First-principles data

When the B_C–Mg_Si center in 4H-SiC (on the quasi-cubic site of C and the quasi-cubic site of Si, net spin 1 μB at charge +2 and 2 μB at charge +1) is calculated with HSE06 (remark: it has rearranged away from the named sites; one charge is never the lowest (negative U); the same atoms are lower as another defect; such values missed their lab check), the reorganisation energy λ for q = +2, starting at the q = +1 equilibrium geometry is 0.44 eV, the S (q = +2, from the q = +1 geometry) is 10, the effective vibrational quantum ħΩ at charge +2 along the generalized coordinate Q between charge states +2 and +1 is 38 meV, the reorganisation energy λ for q = +1, starting at the q = +2 equilibrium geometry is 0.47 eV, the S (q = +1, from the q = +2 geometry) is 11 and the effective vibrational quantum ħΩ at charge +1 along the generalized coordinate Q between charge states +2 and +1 is 39 meV.

We ran HSE06 on the W_Hf–H_i center in monoclinic HfO2 (N↑ − N↓ equivalent to 1 μB at q = -2 and 0 μB at q = -3) (remark: such values missed their lab check) and found that its reorganisation energy λ for q = -2, starting at the q = -3 equilibrium geometry is 0.89 eV, its S (q = -2, from the q = -3 geometry) is 25, its effective vibrational quantum ħΩ at charge -2 along the generalized coordinate Q between charge states -2 and -3 is 28 meV, its reorganisation energy λ for q = -3, starting at the q = -2 equilibrium geometry is 0.84 eV, its S (q = -3, from the q = -2 geometry) is 22 and its effective vibrational quantum ħΩ at charge -3 along the generalized coordinate Q between charge states -2 and -3 is 30 meV.

When the Ga_Al–V_O center in α-Al2O3 (N↑ − N↓ equivalent to 1 μB at q = -1 and 0 μB at q = -2) is calculated with r2SCAN (remark: a lower electronic state was found; such values missed their lab check), the reorganisation energy λ for q = -1, starting at the q = -2 equilibrium geometry is 1.49 eV, the S (q = -1, from the q = -2 geometry) is 43, the effective vibrational quantum ħΩ at charge -1 along the generalized coordinate Q between charge states -1 and -2 is 28 meV, the reorganisation energy λ for q = -2, starting at the q = -1 equilibrium geometry is 1.43 eV, the S (q = -2, from the q = -1 geometry) is 39 and the effective vibrational quantum ħΩ at charge -2 along the generalized coordinate Q between charge states -1 and -2 is 29 meV.

When the point defect Mo_Al in wurtzite AlN (N↑ − N↓ equivalent to 1 μB at q = +2 and 2 μB at q = +1) is calculated with DD-r2SCAN (remark: such values missed their lab check), the reorganisation energy λ for q = +2, starting at the q = +1 equilibrium geometry is 0.80 eV, the S (q = +2, from the q = +1 geometry) is 10, the effective vibrational quantum ħΩ at charge +2 along the generalized coordinate Q between charge states +2 and +1 is 69 meV, the reorganisation energy λ for q = +1, starting at the q = +2 equilibrium geometry is 0.81 eV, the S (q = +1, from the q = +2 geometry) is 11 and the effective vibrational quantum ħΩ at charge +1 along the generalized coordinate Q between charge states +2 and +1 is 67 meV.

When Pd on Zr's site in monoclinic ZrO2 [P21/c] (net spin 0 μB at charge 0 and 1 μB at charge -1) is calculated with HISS (remark: such values missed their lab check), the reorganisation energy λ for q = 0, starting at the q = -1 equilibrium geometry is 1.33 eV, the S (q = 0, from the q = -1 geometry) is 24, the effective vibrational quantum ħΩ at charge 0 along the generalized coordinate Q between charge states 0 and -1 is 51 meV, the reorganisation energy λ for q = -1, starting at the q = 0 equilibrium geometry is 1.40 eV, the S (q = -1, from the q = 0 geometry) is 28 and the effective vibrational quantum ħΩ at charge -1 along the generalized coordinate Q between charge states 0 and -1 is 46 meV.

We ran r2SCAN with HSE06 band edges on the point defect Y_Si in Si-I (remark: not converged with the cell's size; a charge may not be stable; unreliable, as a larger cell changes the relaxation energy greatly; this method missed its lab check on levels) and found that its Franck-Condon shift dFC for capture of a hole by a center of charge -1 is 0.22 eV.

We ran HSE06 on the point defect Pt_In in ZB InP (N↑ − N↓ equivalent to 3 μB at q = 0 and 2 μB at q = -1) (remark: the spin is unsure; such values missed their lab check) and found that its reorganisation energy λ for q = 0, starting at the q = -1 equilibrium geometry is 0.22 eV, its S (q = 0, from the q = -1 geometry) is 18, its effective vibrational quantum ħΩ at charge 0 along the generalized coordinate Q between charge states 0 and -1 is 11 meV, its reorganisation energy λ for q = -1, starting at the q = 0 equilibrium geometry is 0.19 eV, its S (q = -1, from the q = 0 geometry) is 16 and its effective vibrational quantum ħΩ at charge -1 along the generalized coordinate Q between charge states 0 and -1 is 11 meV.

When the Hf_Si–Mg_Si center in β-Si3N4 (overall spin moment 1 μB when the defect charge is +1, 0 μB when it is 0, metastable arrangement when it is 0) is calculated with HISS (remark: from an extrapolated curve; such values missed their lab check), the reorganisation energy λ for q = +1, starting at the q = 0 equilibrium geometry is 0.92 eV and the S (q = +1, from the q = 0 geometry) is 13.

When the point defect Pb_Ga in monoclinic Ga2O3 (Ga site in a shell of 6 O, mean radius 2.00 Å, charge states +1 and 0 with net moments of 0 μB and 1 μB respectively) is calculated with HISS (remark: one charge is never the lowest (negative U); from an extrapolated curve; such values missed their lab check), the reorganisation energy λ for q = 0, starting at the q = +1 equilibrium geometry is 1.34 eV and the S (q = 0, from the q = +1 geometry) is 32.

When the point defect Ir_Si in zinc blende GeSi is calculated with HSE06 (remark: unreliable, as a larger cell changes the relaxation energy greatly), the lattice reorganization energy λ (e⁻ capture, initial q = +1) is 0.18 eV and the mean phonon energy ħω for electron capture at q = +1 is 29 meV.

We ran r2SCAN on Cu on Zn's site in ZnTe [F-43m] (net spin 1 μB at charge 0 and 0 μB at charge -1) (remark: depends on the cell's size; such values missed their lab check) and found that its reorganisation energy λ for q = 0, starting at the q = -1 equilibrium geometry is 0.06 eV, its S (q = 0, from the q = -1 geometry) is 3.7, its effective vibrational quantum ħΩ at charge 0 along the generalized coordinate Q between charge states 0 and -1 is 11 meV, its reorganisation energy λ for q = -1, starting at the q = 0 equilibrium geometry is 0.07 eV, its S (q = -1, from the q = 0 geometry) is 3.9 and its effective vibrational quantum ħΩ at charge -1 along the generalized coordinate Q between charge states 0 and -1 is 12 meV.

We ran DD-r2SCAN on the Sc_Ga–N_i center in wurtzite GaN [#186] (N↑ − N↓ equivalent to 1 μB at q = +2 and 2 μB at q = +1) (remark: from an extrapolated curve; such values missed their lab check) and found that its reorganisation energy λ for q = +2, starting at the q = +1 equilibrium geometry is 1.09 eV and its S (q = +2, from the q = +1 geometry) is 24.

We ran r2SCAN on C on S's site in 2H-WS2 [P63/mmc] (net spin 1 μB at charge -1 and 0 μB at charge -2) (remark: one charge would lose its carrier to a band; an unsure charge correction; such values missed their lab check) and found that its reorganisation energy λ for q = -1, starting at the q = -2 equilibrium geometry is 0.09 eV, its S (q = -1, from the q = -2 geometry) is 4.3, its effective vibrational quantum ħΩ at charge -1 along the generalized coordinate Q between charge states -1 and -2 is 21 meV, its reorganisation energy λ for q = -2, starting at the q = -1 equilibrium geometry is 0.10 eV, its S (q = -2, from the q = -1 geometry) is 4.5 and its effective vibrational quantum ħΩ at charge -2 along the generalized coordinate Q between charge states -1 and -2 is 23 meV.

When the point defect Fe_Zn in zinc blende ZnSe [#216] (N↑ − N↓ equivalent to 5 μB at q = +1 and 4 μB at q = 0) is calculated with HISS (remark: such values missed their lab check), the reorganisation energy λ for q = +1, starting at the q = 0 equilibrium geometry is 0.29 eV, the S (q = +1, from the q = 0 geometry) is 12, the effective vibrational quantum ħΩ at charge +1 along the generalized coordinate Q between charge states +1 and 0 is 23 meV, the reorganisation energy λ for q = 0, starting at the q = +1 equilibrium geometry is 0.31 eV, the S (q = 0, from the q = +1 geometry) is 12 and the effective vibrational quantum ħΩ at charge 0 along the generalized coordinate Q between charge states +1 and 0 is 24 meV.

We ran r2SCAN on the point defect F_O in bromellite (BeO) (N↑ − N↓ equivalent to 1 μB at q = 0 and 0 μB at q = -1) (remark: one charge is never the lowest (negative U); such values missed their lab check) and found that its reorganisation energy λ for q = 0, starting at the q = -1 equilibrium geometry is 2.48 eV, its S (q = 0, from the q = -1 geometry) is 43, its effective vibrational quantum ħΩ at charge 0 along the generalized coordinate Q between charge states 0 and -1 is 52 meV, its reorganisation energy λ for q = -1, starting at the q = 0 equilibrium geometry is 2.17 eV, its S (q = -1, from the q = 0 geometry) is 32 and its effective vibrational quantum ħΩ at charge -1 along the generalized coordinate Q between charge states 0 and -1 is 61 meV.

When the N_O–Zn_Ga center in monoclinic ZnGaInO4 [#10] (ordered cation arrangement, at the O site with 2 Ga and 2 Zn nearest neighbours, mean distance 1.99 Å, net magnetization 2 μB in charge state +2 and 1 μB in charge state +1, metastable structure in charge state +1) is calculated with HISS (remark: one charge is never the lowest (negative U); such values missed their lab check), the reorganisation energy λ for q = +2, starting at the q = +1 equilibrium geometry is 1.49 eV, the S (q = +2, from the q = +1 geometry) is 43, the effective vibrational quantum ħΩ at charge +2 along the generalized coordinate Q between charge states +2 and +1 is 31 meV, the reorganisation energy λ for q = +1, starting at the q = +2 equilibrium geometry is 1.61 eV, the S (q = +1, from the q = +2 geometry) is 46 and the effective vibrational quantum ħΩ at charge +1 along the generalized coordinate Q between charge states +2 and +1 is 32 meV.

We ran r2SCAN on the point defect Ta_Ga in cubic GaAs (N↑ − N↓ equivalent to 1 μB at q = +1 and 2 μB at q = 0) (remark: such values missed their lab check) and found that its reorganisation energy λ for q = +1, starting at the q = 0 equilibrium geometry is 0.08 eV, its S (q = +1, from the q = 0 geometry) is 4.0, its effective vibrational quantum ħΩ at charge +1 along the generalized coordinate Q between charge states +1 and 0 is 19 meV, its reorganisation energy λ for q = 0, starting at the q = +1 equilibrium geometry is 0.08 eV, its S (q = 0, from the q = +1 geometry) is 3.9 and its effective vibrational quantum ħΩ at charge 0 along the generalized coordinate Q between charge states +1 and 0 is 20 meV.

We ran HISS on B on Si's site next to interstitial Cu in alpha-quartz SiO2 [P3221] (net spin 0 μB at charge 0 and 1 μB at charge -1) (remark: one charge is never the lowest (negative U); such values missed their lab check) and found that its reorganisation energy λ for q = 0, starting at the q = -1 equilibrium geometry is 3.25 eV, its S (q = 0, from the q = -1 geometry) is 84, its effective vibrational quantum ħΩ at charge 0 along the generalized coordinate Q between charge states 0 and -1 is 36 meV, its effective vibrational quantum ħΩ at charge -1 along the generalized coordinate Q between charge states 0 and -1 is 33 meV and its emission FWHM at 0 K for hole capture in charge state -1 is 0.76 eV.

When Hf on In's site next to a vacancy of O in bixbyite In2O3 [Ia-3] (on the In site with 6 O neighbours at a mean 2.19 Å, net spin 1 μB at charge +2 and 0 μB at charge +1) is calculated with HISS (remark: the pair isn't bound at some charges; from an extrapolated curve; such values missed their lab check), the reorganisation energy λ for q = +1, starting at the q = +2 equilibrium geometry is 0.66 eV and the S (q = +1, from the q = +2 geometry) is 26.

We ran DD-r2SCAN on substitutional vanadium on the gallium site in 3C-GaP (N↑ − N↓ equivalent to 2 μB at q = 0 and 3 μB at q = -1) (remark: such values missed their lab check) and found that its reorganisation energy λ for q = 0, starting at the q = -1 equilibrium geometry is 0.20 eV, its S (q = 0, from the q = -1 geometry) is 9.7, its effective vibrational quantum ħΩ at charge 0 along the generalized coordinate Q between charge states 0 and -1 is 19 meV, its reorganisation energy λ for q = -1, starting at the q = 0 equilibrium geometry is 0.18 eV, its S (q = -1, from the q = 0 geometry) is 9.2 and its effective vibrational quantum ħΩ at charge -1 along the generalized coordinate Q between charge states 0 and -1 is 18 meV.

When the point defect Co_Ti in anatase (TiO2) (N↑ − N↓ equivalent to 2 μB at q = +1 and 1 μB at q = 0) is calculated with HSE06 (remark: the same atoms are lower as another defect; from an extrapolated curve; such values missed their lab check), the reorganisation energy λ for q = +1, starting at the q = 0 equilibrium geometry is 1.21 eV and the S (q = +1, from the q = 0 geometry) is 32.

When the point defect Ta_Ge in α-Ge is calculated with DD-RSH-CAM (remark: an unsure finite-size correction; unreliable, as a larger cell changes the relaxation energy greatly; this method missed its lab check on levels), the lattice reorganization energy λ (e⁻ capture, initial q = 0) is 0.09 eV and the mean phonon energy ħω for electron capture at q = 0 is 22 meV.

When Cd on Ge's site in rutile GeO2 [P42/mnm] (net spin 1 μB at charge -1 and 0 μB at charge -2) is calculated with r2SCAN (remark: such values missed their lab check), the reorganisation energy λ for q = -1, starting at the q = -2 equilibrium geometry is 0.64 eV, the S (q = -1, from the q = -2 geometry) is 8.9, the effective vibrational quantum ħΩ at charge -1 along the generalized coordinate Q between charge states -1 and -2 is 59 meV, the reorganisation energy λ for q = -2, starting at the q = -1 equilibrium geometry is 0.69 eV, the S (q = -2, from the q = -1 geometry) is 9.5 and the effective vibrational quantum ħΩ at charge -2 along the generalized coordinate Q between charge states -1 and -2 is 63 meV.

When the Si_Hf–V_O center in ZrHfO4 [#7] (O site, 2 Hf + 1 Zr neighbours at a mean 2.11 Å, net moment 0 μB at charge +2 and 1 μB at charge +1) is calculated with HSE06 (remark: one charge is never the lowest (negative U); such values missed their lab check), the reorganisation energy λ for q = +2, starting at the q = +1 equilibrium geometry is 1.25 eV, the S (q = +2, from the q = +1 geometry) is 43, the effective vibrational quantum ħΩ at charge +2 along the generalized coordinate Q between charge states +2 and +1 is 25 meV, the reorganisation energy λ for q = +1, starting at the q = +2 equilibrium geometry is 1.16 eV, the S (q = +1, from the q = +2 geometry) is 38 and the effective vibrational quantum ħΩ at charge +1 along the generalized coordinate Q between charge states +2 and +1 is 26 meV.